Q: What does r2SCAN+rVV10 give for WF6 adsorbed on bare NiAl(110) (coverage 1.08 per nm², intact) (remark: partly dissociated, with a bond stretched by over 18%; at best metastable, as a reacted form is lower in r2SCAN+rVV10)?
A: The shortest bond from adsorbate W to surface Ni is 2.41 Å, the shortest bond from adsorbate F to surface Al is 1.80 Å and the largest change in W-F bond length on adsorption is 0.342 Å.

Q: What does r2SCAN+rVV10 give for WOCl4 adsorbed on bare NiSi(010), in the setting Pnma, whose b is the shortest axis (coverage 0.89 per nm², intact) (remark: the thin slab distorts; the surface is metastable, as it has a lower form; at best metastable, as a reacted form is lower in r2SCAN+rVV10)?
A: The shortest bond from adsorbate W to surface Ni is 2.71 Å, the shortest bond from adsorbate W to surface Si is 2.52 Å, the shortest bond from adsorbate Cl to surface Si is 2.22 Å, the shortest bond from adsorbate Cl to surface Ni is 2.25 Å, the shortest bond from adsorbate O to surface Si is 1.68 Å and the largest change in W-Cl bond length on adsorption is 0.320 Å.